## rutile TiO2 in P42/mnm, Ta on Ti's site, charge 0, spin 1/2, about C2v symmetry, nucleus: Ti with 6 O at 1.93 to 2.00 Å, 3.56 Å from the atom with the most spin, mean of 2 alike
r2SCAN on HSE06 geometries results
remark: not checked against measurements; the defect's images may have set the spin's place
nuclear quadrupole coupling constant CQ of ⁴⁷Ti: -13.5 MHz

## NiAl in Pm-3m, #221, atomic chlorine adsorbed on the (110) surface, unreconstructed, with the step along [1-11], on the vicinal (5 4 -1) surface with terraces 10.5 Å wide, one Cl per 9.9 Å of step, with Cl in the terrace's middle, bonded to 1 Ni of the terrace and 2 Al of the terrace
DFT-PBEsol results
height h above the ideal (unrelaxed) terrace: 1.92 Å
shortest Cl-Ni interatomic distance: 2.36 Å

## gaseous ZrH3Cl, name: chlorotrihydridozirconium
binary-encounter-Bethe (BEB) theory on G0W0 levels//ωB97X-D3(BJ) results
remark: not checked against measurements
total electron-impact ionization cross section at the peak: 9.64 Å²
electron energy E_max at peak ionization cross section: 65 eV

## amorphous In-Ga oxide (In:Ga = 2:1), O atom (bonded to 3 In; 2.82 Å from the defect) at interstitial H (charge -1; as H on metal; nearest metals Ga at 1.7 Å, In at 1.9 Å, In at 2.9 Å, In at 3.2 Å and Ga at 3.6 Å)
HSE06 on r2SCAN geometries results
remark: such values missed their lab check; a learned potential made the glass; usually not the lowest form at this charge
¹⁷O quadrupolar coupling constant C_Q: 5.87 MHz

## OH- and H-passivated Si(100)-2×1 (one of each per dimer, OH lining one side of the row and H the other), S atom (in F2S, which has no bond to the surface; bonded to 2 F; accepting an H bond from O) of reacted SF4 (split into F2S (with no bond to the surface) and 2 × F (on Si)), coverage 0.85 per nm²
r2SCAN+rVV10 results
remark: the surface is metastable, as it has a lower form; other products may be lower
d_S-F: 1.60 Å
hydrogen-bond distance to the H of the donor O–H group: 2.32 Å
height z (z = 0 at the top heavy atom of the adsorbate-free surface): 2.2 Å

## adsorbed CH2 on the silicon-terminated (111) surface of NiSi2 already bearing 3.5 CH3 per square nanometer, 1.15 nm² cell
rev-vdW-DF2 results
remark: this method missed its lab check on clean surfaces
E_f (vs. CH4(g), H2(g)): 1.06 eV
coverage-induced change in adsorption energy from the clean surface (positive if weaker): -0.01 eV

## monoclinic HfO2, Ca-on-Hf substitution next to a Ti-on-Hf substitution, charge -1, spin 1/2, about C1 symmetry, nucleus: Ca with 7 O at 2.19 to 2.53 Å, part of the defect, 4.51 Å from the atom with the most spin
DFT-HSE06 results
remark: this charge is never the stable one; the isotropic part lacks core polarization
smallest principal ⁴³Ca hyperfine interaction constant by absolute value: -2.80 MHz
intermediate-magnitude principal value of the ⁴³Ca hyperfine tensor: -2.80 MHz
largest principal ⁴³Ca hyperfine interaction constant by absolute value: -5.43 MHz

## V2N in P-31m, #162, Au interstitial
DFT-r2SCAN results
remark: not checked against measurements
Au defect formation energy (reference: elemental bulk Au): 6.11 eV

## O-vacancy defect with NH added, near the a-Al2O3/a-In3GaZn2O8 heterointerface, 0.4 Å into the amorphous In3GaZn2O8 from interface 1
DFT-HSE06 results
remark: one site in one model; a metastable level; the glass itself may hold the carrier; the passivant doesn't stay bonded at the defect; includes a wider rearrangement of the stack; its depth differs with its charge; this method missed its lab check
+4/+3 trap level above the valence band edge of amorphous In3GaZn2O8: 0.87 eV

## Ir in Fm-3m, #225, randomly distributed Mo_Ir substitutional defects, 5.8 per 100 lattice sites
r2SCAN on PBEsol geometries results
approximate relative contribution of iridium to the PDOS at EF: 95 %
approximate relative contribution of molybdenum to the PDOS at EF: 5 %

## rutile GeO2 in P42/mnm, Cu on Ge's site, charge -2, spin 1/2, about C2h symmetry
DFT-HSE06 results
total spin population on the Cu atoms: 0.80 electrons
total spin population on the Ge atoms: 0.00 electrons
total spin population on the O atoms: 0.20 electrons

## theta-Al2O3 in C2/m, Hf on Al's site next to N on O's site, charge -1, spin 1/2, on the Al site with 6 O at a mean 1.93 Å and the O site with 4 Al at a mean 1.93 Å, about Cs symmetry, nucleus: O with 3 Al at 1.78 to 1.83 Å, 3.2 Å from the atom with the most spin
r2SCAN on HSE06 geometries results
¹⁷O quadrupole coupling constant: 3.22 MHz
atomic spin population (Voronoi partitioning): 0.083 electrons

## clean GaAs(110) surface, N atom (bonded to 2 C and Zr; one of 2 alike) of intact adsorbed Zr(NMe2)4, coverage 0.74 per nm²
r2SCAN+rVV10 results
d_N-C: 1.45 Å
d_N-Zr: 2.07 Å
height z (z = 0 at the top heavy atom of the adsorbate-free surface): 4.2 Å

## first intermediate in the aqueous cleavage of the Si-C bond of SiF3-CH2F (a cluster model of a low-k film, as made or after a plasma) by F⁻, 3 further explicit waters, etchant at 1 mol/L, associative path; at this point: adduct
B3LYP-D4/C-PCM results
length of the Si–C bond to the leaving group: 1.890 Å

## Mg-doped tetragonal (P42/nmc) Hf0.25Zr0.75O2 with Mg on 3.12% of cation sites and compensating vacancies on 1.56% of O sites, stress-free, one quasi-random Zr24Hf7MgO63 cell
DFT-r2SCAN results
remark: not checked against measurements
mean high-frequency relative permittivity: 4.93

## gas-phase ion-pair formation e⁻ + SnMe3(SMe) → SnMe2(SMe)⁺ + CH3⁻ + e⁻
CCSD(T)//ωB97X-D3(BJ) results
remark: not checked against measurements
thermodynamic threshold (T = 0 K): 9.21 eV